Simulation summary

Compound & System & Functional & Remark & Result \\
\hline
hydrogen-terminated 4H-SiC(0001) with one Si-H bond per top-layer Si atom & etch step (*C)3SiH + HF(g) + HF(g) → (*C)3SiF + HF(g) + H2(g) (HF replacing H, with a second HF as the proton's relay), cell area 0.98 nm² & r²SCAN+rVV10 & this method missed its lab check on barriers; on the hexagonally stacked one of this polytype's two terraces & barrier height ΔE‡ above the adsorbed pre-reaction complex 1.49 eV; transition-state energy relative to the separated reactants 1.00 eV; backward barrier from the surface-bound products 2.67 eV \\
the gas-phase dissociative electron attachment e⁻ + Ge(NMe2) → Ge + NMe2⁻ & - & B2GP-PLYP-D3(BJ)//ωB97X-D3(BJ) & not checked against measurements; an atom's spin-orbit lowering may be too small & 0 K thermochemical threshold energy 2.81 eV \\
c-BN & F at an interstitial site (F_i), in the q = +1 charge state & HSE06 & from a small supercell, whose images affect the defect strongly & nearest-neighbor F–N distance 1.35 Å; F–N stretching force constant for the nearest N atom 33.5 eV/Å²; nearest-neighbor F–B distance 1.37 Å; F–B stretching force constant for the nearest B atom 23.5 eV/Å²; distance between F and its 2nd closest neighboring N atom 1.89 Å; bond-stretching force constant between fluorine and its 2nd closest nitrogen atom 18.3 eV/Å² \\
an isolated pair of neutral Ca and Ag atoms & lowest electronic state found, spin-unrestricted & scalar-relativistic r²SCAN & - & N↑ − N↓ at 0.6 Å separation 3; N↑ − N↓ at 0.7 Å separation 1; N↑ − N↓ at 0.8 Å separation 1; N↑ − N↓ at 0.9 Å separation 1; N↑ − N↓ at 1 Å separation 1; N↑ − N↓ at 1.1 Å separation 1 \\